{"compound": "substitutional nitrogen (N_O) with additional hydrogen near the a-Al2O3/a-InGaZnO4 heterointerface", "system": "z = 2.5 Å into amorphous InGaZnO4, with z = 0 at interface 1", "method": "r²SCAN", "remark": "one site in one model; the passivant doesn't stay bonded at the defect; this method missed its lab check", "oxygen-hydrogen bond length, charge state +6 [Å]": 0.972, "harmonic ν(O-H) at charge state +6 [cm^-1]": 3669, "anharmonic ν(O-H), q = +6 [cm^-1]": 3498, "harmonic ν(O-D) at q = +6 [cm^-1]": 2671, "ν_anh(O-D), charge +6 [cm^-1]": 2579}